Relaxed structures from a DFT study of the reaction Zn-O-H* + SiH(NMe2)3 → Zn-O-SiH(NMe2)2* + HNMe2 (next cycle's ligand exchange; following O-H* + ZnMe2 → O-ZnMe* + CH4 and then O-ZnMe* + H2O → O-Zn(OH)* + CH4; the grafted Zn is bonded to one O and one OH of the surface) on α-cristobalite SiO2(101) with 4.9 single silanols per nm²

They can include metastable forms, forms that only their symmetry keeps from distorting, and reference structures, such as a clean host or a free molecule. Many lattices were held, and may come from another functional. Learned potentials proposed many of the starting structures, and made any amorphous part.

A slab (6 C, 35 H, 3 N, 65 O, 33 Si and 1 Zn atoms), relaxed in r2SCAN+rVV10 with the first 40 atoms held:
143
Lattice="12.8567 0 0 -2.0524 12.6918 0 0 0 27.5" pbc="T T F"
H 7.08 2.814 6
H 3.353 5.987 6
H -0.375 9.16 6
H 8.755 12.333 6
H 1.73 0.184 6.474
H 10.859 3.357 6.474
H 7.132 6.53 6.474
H 3.405 9.703 6.474
O 5.86 1.102 7.332
O 2.133 4.275 7.332
O 11.262 7.448 7.332
O 7.535 10.621 7.332
Si 6.589 2.542 7.355
Si 2.862 5.715 7.355
Si -0.866 8.888 7.355
Si 8.264 12.061 7.355
Si 2.254 0.294 7.843
O 9.266 0.518 7.774
Si 11.383 3.467 7.843
O 5.539 3.691 7.774
Si 7.656 6.64 7.843
O 1.812 6.864 7.774
Si 3.929 9.813 7.843
O 10.942 10.037 7.774
O 0 2.816 7.898
O 9.129 5.989 7.898
O 5.402 9.162 7.898
O 1.675 12.335 7.898
Si 5.232 0.017 8.345
O 2.383 1.84 8.29
Si 1.505 3.19 8.345
O 11.512 5.013 8.29
Si 10.634 6.363 8.345
O 7.785 8.186 8.29
Si 6.907 9.536 8.345
O 4.058 11.358 8.29
O 7.806 2.577 8.414
O 4.078 5.75 8.414
O 0.351 8.923 8.414
O 9.48 12.096 8.414
Si 9.109 1.72 8.851
O 10.407 2.679 8.867
Si 5.379 4.896 8.852
O 6.682 5.85 8.865
Si 1.65 8.066 8.858
O 2.956 9.018 8.865
Si 10.776 11.236 8.853
O -0.775 12.19 8.867
O 5.268 0.62 9.847
O 1.522 3.816 9.831
O 10.653 7.01 9.822
O 6.931 10.182 9.821
O 10.526 10.659 10.339
O 8.936 1.147 10.355
O 5.195 4.338 10.356
O 1.453 7.499 10.359
O 0.03 2.158 11.238
O 9.156 5.356 11.211
Si 9.959 6.766 11.249
O 5.431 8.526 11.212
Si 6.234 9.931 11.245
Si 4.544 0.395 11.271
Si 0.84 3.567 11.269
O 1.671 11.699 11.262
O 3.597 1.662 11.583
O -0.176 4.787 11.586
O 8.939 7.973 11.581
O 5.214 11.145 11.565
Si 9.374 1.378 11.896
Si 5.619 4.569 11.901
Si 1.89 7.736 11.905
Si 11.028 10.848 11.869
O -0.375 10.198 12.049
O 10.833 0.776 12.22
O 7.094 3.968 12.192
O 3.365 7.125 12.17
O -1.709 12.416 12.249
O 9.463 2.947 12.268
O 5.745 6.136 12.284
O 1.999 9.292 12.291
Si 12.402 1.118 12.392
O 1.973 3.563 12.418
Si 8.65 4.336 12.369
O 11.105 6.761 12.391
Si 4.909 7.513 12.375
O 7.376 9.947 12.391
Si 1.138 10.667 12.432
O 5.678 0.356 12.461
Si -0.416 5.909 12.731
Si 8.703 9.086 12.736
Si 5.011 12.239 12.734
O 8.278 0.61 12.814
Si 3.321 2.728 12.796
O 4.549 3.804 12.829
O 0.84 6.918 12.834
O 9.966 10.086 12.835
O 8.932 5.037 13.824
O 5.154 8.246 13.82
O -0.165 1.792 13.851
O 1.282 11.308 13.87
H 0.77 1.808 14.115
H 9.865 5.032 14.095
O -0.78 5.175 14.145
H 6.074 8.238 14.126
O 8.347 8.34 14.145
O 3.106 1.974 14.184
H 4.833 10.516 14.151
O 4.896 11.484 14.183
H 6.689 2.07 14.312
H -0.384 4.308 14.298
H 8.698 7.448 14.262
Zn 3.785 0.276 14.507
H 5.534 3.247 14.944
H 7.28 3.602 14.981
C 6.525 2.816 15.096
H 3.781 12.192 15.48
H 6.934 6.078 15.847
O 5.172 0.104 15.874
H 8.131 0.839 15.889
H 5.702 0.972 16.169
N 6.602 2.187 16.427
H 8.726 2.383 16.517
H 5.292 5.8 16.458
C 7.944 1.621 16.634
C 6.329 5.964 16.76
H 4.617 3.613 17.182
H 8.863 5.131 17.15
H 6.377 6.91 17.316
H 8.026 1.186 17.631
Si 6.009 3.353 17.624
N 6.803 4.862 17.579
C 8.18 5.027 18.008
H 5.844 0.676 18.459
H 8.503 4.165 18.598
H 8.292 5.926 18.629
N 6.233 2.63 19.153
C 5.928 1.23 19.395
H 4.977 1.114 19.936
H 6.713 0.76 20.003
H 6.453 4.46 20.155
C 6.266 3.409 20.377
H 5.316 3.339 20.929
H 7.062 3.048 21.043

A slab (6 C, 35 H, 3 N, 65 O, 33 Si and 1 Zn atoms), relaxed in r2SCAN+rVV10 with the first 40 atoms held:
143
Lattice="12.8567 0 0 -2.0524 12.6918 0 0 0 27.5" pbc="T T F"
H 7.08 2.814 6
H 3.353 5.987 6
H -0.375 9.16 6
H 8.755 12.333 6
H 1.73 0.184 6.474
H 10.859 3.357 6.474
H 7.132 6.53 6.474
H 3.405 9.703 6.474
O 5.86 1.102 7.332
O 2.133 4.275 7.332
O 11.262 7.448 7.332
O 7.535 10.621 7.332
Si 6.589 2.542 7.355
Si 2.862 5.715 7.355
Si -0.866 8.888 7.355
Si 8.264 12.061 7.355
Si 2.254 0.294 7.843
O 9.266 0.518 7.774
Si 11.383 3.467 7.843
O 5.539 3.691 7.774
Si 7.656 6.64 7.843
O 1.812 6.864 7.774
Si 3.929 9.813 7.843
O 10.942 10.037 7.774
O 0 2.816 7.898
O 9.129 5.989 7.898
O 5.402 9.162 7.898
O 1.675 12.335 7.898
Si 5.232 0.017 8.345
O 2.383 1.84 8.29
Si 1.505 3.19 8.345
O 11.512 5.013 8.29
Si 10.634 6.363 8.345
O 7.785 8.186 8.29
Si 6.907 9.536 8.345
O 4.058 11.358 8.29
O 7.806 2.577 8.414
O 4.078 5.75 8.414
O 0.351 8.923 8.414
O 9.48 12.096 8.414
Si 9.11 1.721 8.848
O 10.408 2.68 8.867
Si 5.378 4.893 8.856
O 6.681 5.848 8.865
Si 1.649 8.066 8.858
O 2.956 9.018 8.865
Si 10.776 11.237 8.852
O -0.775 12.19 8.866
O 5.268 0.629 9.84
O 1.525 3.832 9.823
O 10.655 7.01 9.822
O 6.923 10.18 9.824
O 10.53 10.664 10.34
O 8.947 1.143 10.351
O 5.195 4.329 10.36
O 1.448 7.5 10.357
O 0.066 2.167 11.239
O 9.154 5.375 11.226
O 5.45 8.526 11.241
Si 4.559 0.406 11.273
Si 0.857 3.586 11.266
Si 9.967 6.779 11.255
Si 6.245 9.936 11.26
O 1.702 11.701 11.273
O 3.592 1.661 11.577
O -0.171 4.793 11.59
O 8.957 7.992 11.586
O 5.228 11.154 11.586
Si 9.407 1.391 11.881
Si 5.632 4.549 11.905
Si 1.901 7.731 11.899
Si 11.049 10.854 11.865
O -0.354 10.2 12.031
O 3.373 7.109 12.146
O 10.865 0.784 12.205
O 9.498 2.96 12.244
O 7.111 3.948 12.183
O -1.678 12.422 12.244
O 5.75 6.117 12.282
O 2.019 9.286 12.289
O 5.713 0.399 12.437
Si 12.434 1.124 12.388
O 2.005 3.603 12.399
Si 8.662 4.336 12.371
O 11.114 6.769 12.395
Si 4.914 7.495 12.383
O 7.399 9.966 12.393
Si 1.158 10.662 12.429
Si -0.408 5.916 12.735
Si 8.724 9.105 12.743
Si 5.035 12.279 12.727
O 8.314 0.638 12.817
Si 3.325 2.729 12.787
O 0.851 6.922 12.836
O 9.99 10.102 12.841
O 4.587 3.763 12.852
O 8.922 4.998 13.843
O 5.123 8.202 13.841
O -0.14 1.793 13.851
O 1.301 11.287 13.875
H 0.798 1.836 14.106
H 9.852 5.002 14.124
H 6.04 8.246 14.148
O 3.05 1.975 14.165
O -0.77 5.185 14.152
O 8.371 8.369 14.156
H 4.638 10.676 14.233
O 4.949 11.591 14.209
H -0.359 4.328 14.317
H 8.724 7.481 14.289
H 7.273 2.428 14.362
Zn 3.622 0.27 14.597
H 5.561 2.376 14.858
C 6.591 2.415 15.213
H 6.747 0.394 15.493
H 8.937 1.178 15.619
H 6.727 3.317 15.811
N 6.878 1.233 16.069
H 2.772 11.709 16.236
O 2.588 12.654 16.192
C 8.295 1.245 16.5
H 4.685 11.211 16.933
H 8.493 2.173 17.034
H 4.368 1.96 17.107
H 8.48 0.398 17.16
Si 5.559 1.15 17.461
H 4.729 3.804 17.904
H 3.366 10.488 17.89
C 4.241 11.161 17.932
H 6.316 4.522 18.234
N 3.926 12.477 18.443
N 6.192 2.422 18.504
C 5.603 3.744 18.554
H 4.98 10.673 18.58
H 8.097 3.068 19.171
H 7.763 1.334 19.371
C 7.317 2.327 19.409
H 5.286 4.003 19.577
C 3.57 12.429 19.85
H 2.729 11.74 20.027
H 5.329 0.726 20.203
H 7.012 2.521 20.451
H 4.415 12.081 20.462

A slab (6 C, 35 H, 3 N, 65 O, 33 Si and 1 Zn atoms), relaxed in r2SCAN+rVV10 with the first 40 atoms held:
143
Lattice="12.8567 0 0 -2.0524 12.6918 0 0 0 27.5" pbc="T T F"
H 7.08 2.814 6
H 3.353 5.987 6
H -0.375 9.16 6
H 8.755 12.333 6
H 1.73 0.184 6.474
H 10.859 3.357 6.474
H 7.132 6.53 6.474
H 3.405 9.703 6.474
O 5.86 1.102 7.332
O 2.133 4.275 7.332
O 11.262 7.448 7.332
O 7.535 10.621 7.332
Si 6.589 2.542 7.355
Si 2.862 5.715 7.355
Si -0.866 8.888 7.355
Si 8.264 12.061 7.355
Si 2.254 0.294 7.843
O 9.266 0.518 7.774
Si 11.383 3.467 7.843
O 5.539 3.691 7.774
Si 7.656 6.64 7.843
O 1.812 6.864 7.774
Si 3.929 9.813 7.843
O 10.942 10.037 7.774
O 0 2.816 7.898
O 9.129 5.989 7.898
O 5.402 9.162 7.898
O 1.675 12.335 7.898
Si 5.232 0.017 8.345
O 2.383 1.84 8.29
Si 1.505 3.19 8.345
O 11.512 5.013 8.29
Si 10.634 6.363 8.345
O 7.785 8.186 8.29
Si 6.907 9.536 8.345
O 4.058 11.358 8.29
O 7.806 2.577 8.414
O 4.078 5.75 8.414
O 0.351 8.923 8.414
O 9.48 12.096 8.414
Si 9.11 1.721 8.848
O 10.408 2.68 8.867
Si 5.378 4.893 8.857
O 6.681 5.848 8.865
Si 1.649 8.066 8.858
O 2.956 9.018 8.865
Si 10.776 11.237 8.852
O -0.775 12.19 8.866
O 5.266 0.628 9.841
O 1.524 3.832 9.823
O 10.653 7.008 9.823
O 6.925 10.179 9.823
O 10.529 10.664 10.34
O 8.946 1.142 10.351
O 5.194 4.329 10.361
O 1.448 7.499 10.357
O 0.068 2.163 11.239
O 9.156 5.37 11.23
O 5.453 8.522 11.238
Si 4.558 0.404 11.274
Si 0.856 3.583 11.266
Si 9.966 6.776 11.256
Si 6.245 9.933 11.258
O 1.702 11.697 11.275
O 3.59 1.656 11.581
O -0.174 4.789 11.591
O 8.954 7.988 11.587
O 5.225 11.149 11.581
Si 9.407 1.387 11.882
Si 5.631 4.546 11.907
Si 1.901 7.729 11.899
Si 11.048 10.851 11.865
O -0.355 10.198 12.03
O 3.374 7.108 12.144
O 10.865 0.782 12.203
O 9.496 2.955 12.249
O 7.11 3.945 12.185
O -1.678 12.419 12.247
O 5.75 6.114 12.285
O 2.018 9.283 12.291
O 5.714 0.396 12.436
Si 12.434 1.122 12.389
O 2.004 3.601 12.399
Si 8.661 4.332 12.375
O 11.115 6.768 12.395
Si 4.915 7.493 12.382
O 7.397 9.964 12.392
Si 1.157 10.659 12.429
Si -0.409 5.913 12.736
Si 8.721 9.102 12.743
Si 5.034 12.272 12.723
O 8.315 0.63 12.816
Si 3.323 2.726 12.79
O 0.852 6.916 12.835
O 9.989 10.097 12.84
O 4.586 3.76 12.853
O 8.92 4.995 13.847
O 5.125 8.205 13.838
O -0.141 1.792 13.851
O 1.298 11.282 13.877
H 0.797 1.838 14.105
H 9.85 5.001 14.127
H 6.043 8.244 14.146
O 3.044 1.974 14.168
O -0.772 5.184 14.152
O 8.365 8.367 14.156
H 4.65 10.656 14.216
O 4.946 11.577 14.202
H -0.363 4.327 14.321
H 8.719 7.48 14.29
H 7.254 2.398 14.351
Zn 3.602 0.266 14.602
H 5.548 2.362 14.865
C 6.582 2.39 15.209
H 6.736 0.367 15.482
H 8.926 1.158 15.62
H 6.734 3.289 15.808
N 6.865 1.204 16.062
H 2.769 11.681 16.211
O 2.577 12.625 16.187
C 8.28 1.214 16.499
H 4.667 11.174 16.945
H 8.473 2.136 17.043
H 4.351 1.931 17.084
H 8.463 0.36 17.151
Si 5.539 1.119 17.448
H 4.725 3.784 17.842
H 3.342 10.461 17.903
C 4.218 11.133 17.943
H 6.311 4.495 18.197
N 3.903 12.454 18.443
N 6.167 2.399 18.485
C 5.586 3.725 18.51
H 4.954 10.65 18.598
H 8.066 3.047 19.166
H 7.725 1.315 19.38
C 7.281 2.31 19.403
H 5.25 3.998 19.523
C 3.533 12.416 19.847
H 2.69 11.73 20.02
H 5.289 0.716 20.189
H 6.964 2.515 20.439
H 4.371 12.073 20.471

A slab (6 C, 35 H, 3 N, 65 O, 33 Si and 1 Zn atoms), relaxed in r2SCAN+rVV10 with the first 40 atoms held:
143
Lattice="12.8567 0 0 -2.0524 12.6918 0 0 0 27.5" pbc="T T F"
H 7.08 2.814 6
H 3.353 5.987 6
H -0.375 9.16 6
H 8.755 12.333 6
H 1.73 0.184 6.474
H 10.859 3.357 6.474
H 7.132 6.53 6.474
H 3.405 9.703 6.474
O 5.86 1.102 7.332
O 2.133 4.275 7.332
O 11.262 7.448 7.332
O 7.535 10.621 7.332
Si 6.589 2.542 7.355
Si 2.862 5.715 7.355
Si -0.866 8.888 7.355
Si 8.264 12.061 7.355
Si 2.254 0.294 7.843
O 9.266 0.518 7.774
Si 11.383 3.467 7.843
O 5.539 3.691 7.774
Si 7.656 6.64 7.843
O 1.812 6.864 7.774
Si 3.929 9.813 7.843
O 10.942 10.037 7.774
O 0 2.816 7.898
O 9.129 5.989 7.898
O 5.402 9.162 7.898
O 1.675 12.335 7.898
Si 5.232 0.017 8.345
O 2.383 1.84 8.29
Si 1.505 3.19 8.345
O 11.512 5.013 8.29
Si 10.634 6.363 8.345
O 7.785 8.186 8.29
Si 6.907 9.536 8.345
O 4.058 11.358 8.29
O 7.806 2.577 8.414
O 4.078 5.75 8.414
O 0.351 8.923 8.414
O 9.48 12.096 8.414
Si 9.109 1.721 8.849
O 10.407 2.68 8.867
Si 5.377 4.891 8.857
O 6.68 5.848 8.865
Si 1.65 8.065 8.856
O 2.955 9.018 8.865
Si 10.781 11.238 8.855
O -0.775 12.196 8.865
O 5.263 0.652 9.825
O 1.52 3.856 9.81
O 10.646 7.007 9.825
O 6.902 10.173 9.83
O 8.947 1.141 10.353
O 5.196 4.309 10.357
O 1.444 7.497 10.354
O 10.582 10.67 10.354
O 0.049 2.212 11.23
Si 0.842 3.629 11.248
O 9.111 5.416 11.247
Si 4.541 0.452 11.25
Si 9.949 6.806 11.258
O 5.433 8.557 11.3
Si 6.23 9.963 11.279
O 1.699 11.736 11.272
O 3.562 1.701 11.527
O -0.187 4.839 11.561
O 8.963 8.043 11.578
O 5.224 11.197 11.592
Si 9.407 1.41 11.881
Si 5.617 4.538 11.905
Si 1.897 7.739 11.894
Si 11.07 10.898 11.886
O 3.358 7.099 12.149
O -0.332 10.273 12.142
O 10.866 0.817 12.214
O 9.496 2.986 12.212
O 7.095 3.943 12.21
O 5.735 6.111 12.248
O -1.673 12.473 12.236
O 2.03 9.299 12.254
O 5.709 0.477 12.396
Si 12.434 1.171 12.387
O 1.995 3.664 12.374
Si 8.645 4.348 12.375
O 11.091 6.787 12.405
Si 4.899 7.486 12.406
O 7.399 10.008 12.397
Si 1.213 10.693 12.446
Si -0.421 5.941 12.726
Si 8.728 9.151 12.741
Si 5.013 12.338 12.713
O 8.318 0.665 12.831
Si 3.285 2.744 12.759
O 0.829 6.956 12.836
O 9.992 10.152 12.844
O 4.574 3.749 12.858
O -0.12 1.849 13.842
O 8.922 4.98 13.86
O 5.086 8.107 13.895
O 1.511 11.303 13.883
H 0.827 1.871 14.08
O 2.937 1.951 14.095
H 9.861 5.016 14.108
O -0.765 5.178 14.132
H -0.389 4.296 14.248
H 5.993 8.283 14.177
O 8.392 8.413 14.155
O 4.873 11.704 14.215
H 6.335 2.332 14.345
H 8.755 7.531 14.29
H 4.112 11.121 14.354
Zn 3.582 0.278 14.655
H 7.86 2.856 15.106
C 6.852 2.487 15.292
H 7.271 0.459 15.431
H 6.291 3.207 15.888
N 6.899 1.206 16.032
H 2.534 3.493 16.141
H 5.862 0.897 16.22
H 3.963 4.528 16.152
O 4.426 0.524 16.349
C 3.252 3.99 16.796
H 2.154 1.257 17.105
H 8.679 1.564 17.109
C 7.645 1.275 17.301
H 2.72 4.737 17.402
Si 3.594 1.338 17.492
N 3.921 3.015 17.64
H 7.615 0.298 17.784
H 7.17 2.013 17.946
H 5.664 4.158 18.025
H 2.819 11.608 18.158
C 4.865 3.614 18.555
N 3.993 0.621 18.998
C 2.446 11.96 19.121
H 5.324 2.848 19.184
H 4.372 4.345 19.214
H 1.667 11.259 19.462
H 3.265 11.915 19.854
H 3.014 2.123 20.089
C 3.426 1.121 20.234
H 2.617 0.472 20.603
H 4.187 1.178 21.025

A slab (6 C, 35 H, 3 N, 65 O, 33 Si and 1 Zn atoms), relaxed in r2SCAN+rVV10 with the first 40 atoms held:
143
Lattice="12.8567 0 0 -2.0524 12.6918 0 0 0 27.5" pbc="T T F"
H 7.08 2.814 6
H 3.353 5.987 6
H -0.375 9.16 6
H 8.755 12.333 6
H 1.73 0.184 6.474
H 10.859 3.357 6.474
H 7.132 6.53 6.474
H 3.405 9.703 6.474
O 5.86 1.102 7.332
O 2.133 4.275 7.332
O 11.262 7.448 7.332
O 7.535 10.621 7.332
Si 6.589 2.542 7.355
Si 2.862 5.715 7.355
Si -0.866 8.888 7.355
Si 8.264 12.061 7.355
Si 2.254 0.294 7.843
O 9.266 0.518 7.774
Si 11.383 3.467 7.843
O 5.539 3.691 7.774
Si 7.656 6.64 7.843
O 1.812 6.864 7.774
Si 3.929 9.813 7.843
O 10.942 10.037 7.774
O 0 2.816 7.898
O 9.129 5.989 7.898
O 5.402 9.162 7.898
O 1.675 12.335 7.898
Si 5.232 0.017 8.345
O 2.383 1.84 8.29
Si 1.505 3.19 8.345
O 11.512 5.013 8.29
Si 10.634 6.363 8.345
O 7.785 8.186 8.29
Si 6.907 9.536 8.345
O 4.058 11.358 8.29
O 7.806 2.577 8.414
O 4.078 5.75 8.414
O 0.351 8.923 8.414
O 9.48 12.096 8.414
Si 9.109 1.721 8.85
O 10.407 2.68 8.866
Si 5.377 4.89 8.857
O 6.68 5.848 8.865
Si 1.649 8.065 8.856
O 2.955 9.018 8.865
Si 10.781 11.238 8.855
O -0.775 12.195 8.864
O 5.263 0.653 9.824
O 1.521 3.855 9.81
O 10.647 7.003 9.826
O 6.901 10.174 9.829
O 8.947 1.141 10.354
O 5.195 4.308 10.356
O 1.441 7.496 10.353
O 10.582 10.67 10.354
O 0.055 2.203 11.226
Si 0.844 3.623 11.248
Si 4.544 0.447 11.25
O 9.116 5.408 11.25
Si 9.952 6.799 11.26
O 5.441 8.55 11.298
Si 6.234 9.959 11.28
O 1.707 11.728 11.268
O 3.561 1.693 11.531
O -0.188 4.829 11.564
O 8.963 8.033 11.58
O 5.225 11.189 11.6
Si 9.409 1.407 11.882
Si 5.618 4.534 11.905
Si 1.9 7.733 11.892
Si 11.072 10.892 11.887
O 3.363 7.094 12.136
O -0.328 10.268 12.136
O 10.869 0.813 12.212
O 9.499 2.981 12.219
O 7.097 3.936 12.206
O -1.672 12.466 12.241
O 5.739 6.106 12.251
O 2.033 9.293 12.256
O 5.713 0.476 12.393
Si 12.437 1.166 12.386
O 1.997 3.658 12.374
Si 8.645 4.342 12.378
O 11.095 6.781 12.406
Si 4.901 7.48 12.402
O 7.406 10.004 12.395
Si 1.217 10.687 12.442
Si -0.417 5.933 12.728
Si 8.731 9.142 12.742
Si 5.014 12.335 12.716
O 8.322 0.659 12.833
Si 3.286 2.739 12.761
O 0.835 6.947 12.834
O 9.998 10.139 12.843
O 4.576 3.744 12.857
O -0.116 1.85 13.838
O 8.915 4.974 13.864
O 5.079 8.105 13.891
O 1.512 11.3 13.879
H 0.831 1.872 14.075
O 2.939 1.95 14.1
H 9.851 5.008 14.118
O -0.755 5.175 14.137
H -0.387 4.288 14.249
H 5.984 8.283 14.178
O 8.391 8.405 14.156
O 4.866 11.708 14.221
H 8.735 7.513 14.283
H 6.257 2.325 14.356
H 4.103 11.127 14.354
Zn 3.555 0.269 14.663
H 7.765 2.88 15.13
C 6.763 2.487 15.308
H 7.205 0.463 15.436
H 6.181 3.193 15.902
N 6.833 1.204 16.044
H 5.802 0.886 16.244
H 2.318 3.416 16.218
H 3.738 4.461 16.158
O 4.369 0.497 16.376
C 3.056 3.927 16.837
H 2.069 1.16 17.11
H 8.623 1.578 17.099
C 7.595 1.276 17.304
Si 3.502 1.285 17.512
H 2.541 4.679 17.453
N 3.764 2.972 17.67
H 7.583 0.296 17.781
H 7.12 2.005 17.96
H 5.5 4.147 17.994
H 2.756 11.573 18.19
C 4.727 3.591 18.55
N 3.912 0.581 19.022
H 5.218 2.837 19.169
H 4.242 4.317 19.222
C 2.393 11.932 19.154
H 1.633 11.223 19.518
H 3.226 11.912 19.872
H 2.916 2.075 20.107
C 3.345 1.082 20.257
H 2.549 0.422 20.637
H 4.11 1.157 21.044

A slab (6 C, 35 H, 3 N, 65 O, 33 Si and 1 Zn atoms), relaxed in r2SCAN+rVV10 with the first 40 atoms held:
143
Lattice="12.8567 0 0 -2.0524 12.6918 0 0 0 27.5" pbc="T T F"
H 7.08 2.814 6
H 3.353 5.987 6
H -0.375 9.16 6
H 8.755 12.333 6
H 1.73 0.184 6.474
H 10.859 3.357 6.474
H 7.132 6.53 6.474
H 3.405 9.703 6.474
O 5.86 1.102 7.332
O 2.133 4.275 7.332
O 11.262 7.448 7.332
O 7.535 10.621 7.332
Si 6.589 2.542 7.355
Si 2.862 5.715 7.355
Si -0.866 8.888 7.355
Si 8.264 12.061 7.355
Si 2.254 0.294 7.843
O 9.266 0.518 7.774
Si 11.383 3.467 7.843
O 5.539 3.691 7.774
Si 7.656 6.64 7.843
O 1.812 6.864 7.774
Si 3.929 9.813 7.843
O 10.942 10.037 7.774
O 0 2.816 7.898
O 9.129 5.989 7.898
O 5.402 9.162 7.898
O 1.675 12.335 7.898
Si 5.232 0.017 8.345
O 2.383 1.84 8.29
Si 1.505 3.19 8.345
O 11.512 5.013 8.29
Si 10.634 6.363 8.345
O 7.785 8.186 8.29
Si 6.907 9.536 8.345
O 4.058 11.358 8.29
O 7.806 2.577 8.414
O 4.078 5.75 8.414
O 0.351 8.923 8.414
O 9.48 12.096 8.414
Si 9.109 1.719 8.856
O 10.408 2.678 8.867
Si 5.378 4.894 8.855
O 6.681 5.849 8.865
Si 1.651 8.064 8.85
O 2.954 9.021 8.865
Si 10.777 11.237 8.853
O -0.775 12.191 8.866
O 5.225 0.66 9.83
O 1.516 3.839 9.817
O 10.661 7.006 9.824
O 6.939 10.184 9.822
O 1.469 7.45 10.332
O 10.545 10.655 10.341
O 8.944 1.15 10.365
O 5.194 4.339 10.363
O 9.197 5.339 11.227
O 5.46 8.522 11.216
Si 4.541 0.442 11.28
O 0.088 2.162 11.253
Si 0.852 3.593 11.262
Si 9.982 6.758 11.258
Si 6.265 9.926 11.255
O 1.704 11.724 11.268
O -0.189 4.791 11.586
O 8.954 7.96 11.588
O 5.245 11.135 11.592
O 3.577 1.678 11.652
Si 9.418 1.368 11.903
Si 5.657 4.558 11.901
Si 1.929 7.708 11.863
Si 11.065 10.843 11.865
O -0.333 10.197 12.041
O 10.885 0.775 12.197
O 7.129 3.943 12.158
O 3.401 7.097 12.151
O 2.055 9.275 12.183
O -1.669 12.408 12.246
O 9.499 2.933 12.288
O 5.792 6.128 12.276
O 5.746 0.443 12.386
Si 12.453 1.115 12.4
O 2.01 3.658 12.379
Si 8.677 4.318 12.38
O 11.129 6.776 12.4
Si 4.942 7.496 12.368
O 7.412 9.944 12.395
Si 1.195 10.644 12.394
Si -0.393 5.919 12.731
Si 8.739 9.078 12.741
Si 5.022 12.285 12.697
O 8.348 0.569 12.836
Si 3.323 2.803 12.81
O 0.872 6.923 12.811
O 10.009 10.072 12.833
O 4.608 3.799 12.86
O 8.916 5.024 13.835
O 5.177 8.228 13.818
O -0.117 1.777 13.861
O 1.369 11.207 13.856
H 0.814 1.779 14.147
H 6.089 8.182 14.146
O 4.677 11.544 14.147
O 2.953 2.173 14.236
H 9.829 4.988 14.159
O -0.716 5.208 14.165
O 8.391 8.343 14.157
H 4.918 10.605 14.205
H -0.311 4.347 14.328
H 8.71 7.438 14.264
H 3.692 1.748 14.81
H 1.848 8.716 14.897
Zn 2.67 11.958 14.925
H -0.791 9.966 15.014
H 3.054 7.513 15.392
H 1.317 7.147 15.517
H -0.215 12.326 15.549
O 4.75 1.001 15.589
H 5.607 1.436 15.58
C 2.07 7.937 15.634
C -0.767 9.781 16.097
H -0.521 8.731 16.268
H 2.818 10.821 16.275
H 11.084 9.966 16.495
C -0.106 12.058 16.61
N 0.199 10.642 16.758
N 2.048 8.494 16.977
H 0.691 12.677 17.034
H -1.042 12.309 17.125
Si 1.75 10.141 17.211
H 3.343 7.094 17.88
H 1.616 6.717 18.025
C 2.347 7.538 18.022
H 4.207 10.291 18.382
N 2.182 10.706 18.75
H 2.319 8.025 18.999
C 3.576 10.757 19.144
H 0.249 11.234 19.344
H 3.919 11.793 19.28
C 1.276 11.316 19.701
H 1.51 12.38 19.851
H 3.742 10.219 20.088
H 1.342 10.817 20.678
